Simulation summary

[r2SCAN] wurtzite AlN, Au on the Al site (AuAl), total magnetic moment 2 μB for q = 0 and 1 μB for q = -1 (remark: such energies were too low in their lab check): vertical emission energy if radiative (electron capture at charge 0) = 2.80 eV, vertical photoionization energy (electron release from charge -1) = 3.82 eV, vertical emission energy if radiative (hole capture at charge -1) = 1.08 eV, vertical photoionization energy (hole release from charge 0) = 2.11 eV
[DD-r2SCAN] rutile TiO2 (space group P42/mnm), Mn on Ti's site, net spin 3 μB at charge 0 and 4 μB at charge -1 (remark: depends on the cell's size; the host also self-traps holes; such values missed their lab check): vertical emission energy if radiative (hole capture at charge -1) = 0.67 eV, vertical photoionization energy (hole release from charge 0) = 2.78 eV
[HSE06] cubic In2O3, C on the O site (CO), total magnetic moment 1 μB for q = +3 and 0 μB for q = +2 (remark: it has rearranged away from the named sites; a lower state was found; one charge is never the lowest (negative U); the host also self-traps holes; such energies were too low in their lab check): vertical emission energy if radiative (hole capture at charge +2) = 0.59 eV
[HISS] zinc-blende CdTe (space group F-43m), Re on Cd's site, net spin 0 μB at charge +1 and 1 μB at charge 0, in a metastable form at charge 0 (remark: a lower electronic state was found; such values missed their lab check): vertical emission energy if radiative (electron capture at charge +1) = 0.20 eV, vertical photoionization energy (electron release from charge 0) = 0.74 eV, vertical emission energy if radiative (hole capture at charge 0) = 1.11 eV, vertical photoionization energy (hole release from charge +1) = 1.65 eV
[HISS] Si-I, B–Au defect pair (BSi–AuSi), total magnetic moment 1 μB for q = +1 and 2 μB for q = 0 (remark: the spin is unsure; such values missed their lab check): vertical emission energy if radiative (electron capture at charge +1) = 0.99 eV, vertical photoionization energy (electron release from charge 0) = 1.20 eV, vertical emission energy if radiative (hole capture at charge 0) = 0.22 eV, vertical photoionization energy (hole release from charge +1) = 0.43 eV
[HSE06] beta-Si3N4, Si–Al defect pair (SiN–AlSi), at the N site with 3 Si neighbors (average distance 1.74 Å), spin moment 1 μB in the -1 charge state and 0 μB in the -2 charge state (remark: one charge is never the lowest (negative U); the pair isn't bound at some charges; such energies were too low in their lab check): vertical emission energy if radiative (electron capture at charge -1) = 1.31 eV, vertical photoionization energy (electron release from charge -2) = 3.32 eV, vertical emission energy if radiative (hole capture at charge -2) = 2.45 eV, vertical photoionization energy (hole release from charge -1) = 4.46 eV
[r2SCAN] zincblende AlAs, O on the As site (OAs), total magnetic moment 0 μB for q = +1 and 1 μB for q = 0 (remark: such energies were too low in their lab check): vertical emission energy if radiative (electron capture at charge +1) = 0.29 eV, vertical photoionization energy (electron release from charge 0) = 1.17 eV, vertical emission energy if radiative (hole capture at charge 0) = 0.64 eV, vertical photoionization energy (hole release from charge +1) = 1.52 eV
[HISS] hexagonal La2O3 (space group P-3m1), Bi on La's site, net spin 0 μB at charge +2 and 1 μB at charge +1 (remark: one charge is never the lowest (negative U); the host also self-traps holes; such values missed their lab check): vertical emission energy if radiative (hole capture at charge +1) = 0.18 eV, vertical photoionization energy (hole release from charge +2) = 4.22 eV
[r2SCAN] monoclinic HfO2, Ni interstitial (Ni_i), total magnetic moment 0 μB for q = +2 and 1 μB for q = +1 (remark: the host also self-traps holes; such energies were too low in their lab check): vertical emission energy if radiative (hole capture at charge +1) = 0.90 eV, vertical photoionization energy (hole release from charge +2) = 3.27 eV
[HSE06] sinoite (Si2N2O), Mn on the Si site (MnSi), total magnetic moment 4 μB for q = -1 and 5 μB for q = -2 (remark: such energies were too low in their lab check): vertical emission energy if radiative (electron capture at charge -1) = 1.74 eV, vertical photoionization energy (electron release from charge -2) = 3.87 eV, vertical emission energy if radiative (hole capture at charge -2) = 2.73 eV, vertical photoionization energy (hole release from charge -1) = 4.85 eV
[HISS] C-type Y2O3, Fe on the Y site (FeY), at the Y site with 6 O neighbors (average distance 2.28 Å), spin moment 3 μB in the +2 charge state and 4 μB in the +1 charge state (remark: such values missed their lab check): vertical emission energy if radiative (electron capture at charge +2) = 4.32 eV
[r2SCAN] alpha-Al2O3, C on the Al site (CAl), total magnetic moment 1 μB for q = -2 and 2 μB for q = -3 (remark: one charge is never the lowest (negative U); the spin is unsure; such energies were too low in their lab check): vertical emission energy if radiative (electron capture at charge -2) = 0.22 eV, vertical photoionization energy (electron release from charge -3) = 3.42 eV, vertical emission energy if radiative (hole capture at charge -3) = 3.73 eV, vertical photoionization energy (hole release from charge -2) = 6.93 eV
[HISS] cubic diamond (C), substitutional Li (LiC), total magnetic moment 1 μB for q = -2 and 0 μB for q = -3 (remark: an unsure charge correction; such values missed their lab check): vertical emission energy if radiative (electron capture at charge -2) = 1.12 eV, vertical photoionization energy (electron release from charge -3) = 1.50 eV, vertical emission energy if radiative (hole capture at charge -3) = 4.52 eV, vertical photoionization energy (hole release from charge -2) = 4.90 eV
[HISS] alpha-Ge, S–Al defect pair (SGe–AlGe), total magnetic moment 0 μB for q = +1 and 1 μB for q = 0 (remark: such values missed their lab check): vertical emission energy if radiative (electron capture at charge +1) = 0.24 eV, vertical photoionization energy (electron release from charge 0) = 0.34 eV, vertical emission energy if radiative (hole capture at charge 0) = 0.72 eV, vertical photoionization energy (hole release from charge +1) = 0.82 eV
[DD-r2SCAN] wurtzite ZnO (space group P63mc), interstitial O, net spin 1 μB at charge +1 and 0 μB at charge 0 (remark: such values missed their lab check): vertical emission energy if radiative (electron capture at charge +1) = 0.93 eV, vertical photoionization energy (hole release from charge +1) = 2.42 eV
[HSE06] zinc-blende GaAs (space group F-43m), As on Ga's site next to interstitial H, net spin 0 μB at charge +1 and 1 μB at charge 0, in a metastable form at charge +1 (remark: one charge is never the lowest (negative U); such energies were too low in their lab check): vertical emission energy if radiative (electron capture at charge +1) = 0.57 eV, vertical photoionization energy (electron release from charge 0) = 0.82 eV, vertical emission energy if radiative (hole capture at charge 0) = 0.53 eV, vertical photoionization energy (hole release from charge +1) = 0.78 eV
[HSE06] zincblende ZnS, N on the S site (NS), total magnetic moment 1 μB for q = +2 and 0 μB for q = +1 (remark: it has rearranged away from the named sites; such energies were too low in their lab check): vertical emission energy if radiative (electron capture at charge +2) = 2.28 eV, vertical photoionization energy (hole release from charge +2) = 1.10 eV
[HISS] β-Ga2O3, Rh on the Ga site (RhGa), at the Ga site with 6 O neighbors (average distance 2.00 Å), spin moment 1 μB in the +1 charge state and 0 μB in the 0 charge state (remark: such values missed their lab check): vertical emission energy if radiative (electron capture at charge +1) = 2.69 eV, vertical photoionization energy (electron release from charge 0) = 4.36 eV
[r2SCAN] zincblende GaP, Ir on the Ga site (IrGa), total magnetic moment 0 μB for q = +2 and 1 μB for q = +1 (remark: such energies were too low in their lab check): vertical emission energy if radiative (electron capture at charge +2) = 1.60 eV, vertical photoionization energy (hole release from charge +2) = 0.25 eV
[HSE06] 4H-SiC, F–Al defect pair (F_i–Al_Si), Si(h) site, total magnetization 1 μ_B (q = -1) and 0 μ_B (q = -2) (remark: one charge is never the lowest (negative U); the pair isn't bound at some charges; such energies were too low in their lab check): vertical emission energy if radiative (electron capture at charge -1) = 0.94 eV, vertical photoionization energy (hole release from charge -1) = 2.20 eV
[HSE06] sphalerite ZnSe, vacancy on the Se sublattice (VSe), total magnetic moment 1 μB for q = +1 and 0 μB for q = 0 (remark: one charge is never the lowest (negative U); such energies were too low in their lab check): vertical emission energy if radiative (electron capture at charge +1) = 0.24 eV, vertical photoionization energy (hole release from charge +1) = 2.18 eV
[DD-r2SCAN] HfZrO4 (space group Pc, #7), vacancy–vacancy defect pair (VO–VO), Hf2Zr2-coordinated O site (⟨d⟩ 2.19 Å) and Hf2Zr2-coordinated O site (⟨d⟩ 2.19 Å), net magnetization 1 μB at charge +1, 0 μB at charge 0, charge +1 in a metastable form (remark: the host also self-traps holes; such values missed their lab check): vertical emission energy if radiative (hole capture at charge 0) = 3.55 eV, vertical photoionization energy (hole release from charge +1) = 5.13 eV
[r2SCAN] BN (space group F-43m), Cu on B's site, net spin 2 μB at charge 0 and 1 μB at charge -1, in a metastable form at charge 0 (remark: such energies were too low in their lab check): vertical emission energy if radiative (electron capture at charge 0) = 3.00 eV, vertical photoionization energy (electron release from charge -1) = 3.72 eV, vertical emission energy if radiative (hole capture at charge -1) = 1.27 eV, vertical photoionization energy (hole release from charge 0) = 2.00 eV
[HISS] baddeleyite (ZrO2), N on the O site (NO), at the O site with 3 Zr neighbors (average distance 2.09 Å), spin moment 1 μB in the +4 charge state and 0 μB in the +3 charge state, with the +3 charge state in a metastable structure (remark: it has rearranged away from the named sites; one charge is never the lowest (negative U); the host also self-traps holes; such values missed their lab check): vertical emission energy if radiative (hole capture at charge +3) = 0.51 eV, vertical photoionization energy (hole release from charge +4) = 4.30 eV